Simulation summary

Compound	Symmetry	Theory	Magnetic moment [μB/atom]
AgAuS	Fd-3m	r2SCAN+rVV10	0.00